Computed values

crystal & case & method & remark & result \\
\hline
SiH3(NEt2) adsorbed on a free monolayer of MoS2 & non-dissociative adsorption, θ = 0.72 nm⁻² & HSE06-D3//r²SCAN+rVV10 & not checked against measurements & adsorption energy (negative if bound) -0.72 eV \\
SiH$_{3}$(NiPr$_{2}$) adsorbed at the fluorinated ($\bar{1}$11) face of monoclinic HfO$_{2}$, 18.3 F per square nanometre & non-dissociative adsorption, θ = 0.76 nm⁻² & RPBE-D3//r²SCAN+rVV10 & not checked against measurements; the surface is metastable, as it has a lower form; a bond of the surface opens & adsorption energy (negative if bound) -0.71 eV \\
BiPh3 adsorbed on hydroxylated α-Al2O3(0001), with 15.3 bridging OH per nm² & coverage 0.73 per nm², intact & rev-vdW-DF2//r²SCAN+rVV10 & not checked against measurements & adsorption energy (negative if bound) -0.98 eV \\
CH$_{3}$CH$_{2}$CH$_{3}$ adsorbed on Si-terminated MnP-type RhSi(011) (axes b < a < c) & - & RPBE//rev-vdW-DF2 & the same calculation in rev-vdW-DF2 missed its lab check & adsorption energy (negative if bound) 0.20 eV; formation energy (against CH4(g) and H2(g)) 1.80 eV \\
MgCp2 adsorbed on α-cristobalite SiO2(101) with 2.4 OSiMe3 and 2.4 OH per nm² & non-dissociative adsorption, θ = 0.61 nm⁻² & r²SCAN+rVV10 & not checked against measurements; one of several forms of this termination & adsorption energy (negative if bound) -0.46 eV \\
H2O adsorbed on Ir(111) & - & RPBE//rev-vdW-DF2 & the same calculation in rev-vdW-DF2 missed its lab check & adsorption energy (negative if bound) -0.08 eV \\
dicobalt hexacarbonyl tert-butylacetylene adsorbed on bare Ge(100), with buckled dimers (p(2×2)) & non-dissociative adsorption, θ = 0.78 nm⁻² & r²SCAN+rVV10 & this method missed its lab check; partly dissociated, with a bond stretched by over 18% & adsorption energy (negative if bound) -1.71 eV \\
GaMe3 adsorbed on β-Si3N4(0001) with 6.0 F and 6.0 NH per nm² & non-dissociative adsorption, θ = 0.67 nm⁻² & HSE06-D3//r²SCAN+rVV10 & not checked against measurements & adsorption energy (negative if bound) -0.59 eV \\
MoO$_{2}$Cl$_{2}$ adsorbed on (112)-oriented, Si-terminated tetragonal MoSi$_{2}$ after predeposition of 16.9 Si atoms per nm² & A = 1.24 nm² & rev-vdW-DF2 & this method missed its lab check on clean surfaces; the surface itself rearranges; the layer rearranges into a lower form than its reference; the layer has a lower arrangement that the search missed & adsorption energy (negative if bound) -2.29 eV \\
Al(N(CH$_{3}$)$_{2}$)3 adsorbed on Al/Ir-terminated IrAl(110) & - & rev-vdW-DF2 & this method missed its lab check & adsorption energy (negative if bound) -2.97 eV; formation energy (against Al(s), CH4(g), NH3(g) and H2(g)) 2.00 eV \\
CpH adsorbed on bare Cu(111) & non-dissociative adsorption, θ = 1.14 nm⁻² & rev-vdW-DF2 & the same calculation in r2SCAN+rVV10 missed its lab check & adsorption energy (negative if bound) -0.62 eV \\
O$_{2}$ adsorbate on Ru(10$\bar{1}$1) & - & r²SCAN+rVV10//rev-vdW-DF2 & the same calculation in rev-vdW-DF2 missed its lab check; some starts fell apart, so it may be short-lived & adsorption energy (negative if bound) -2.37 eV; formation energy (against H2O(g) and H2(g)) 2.60 eV \\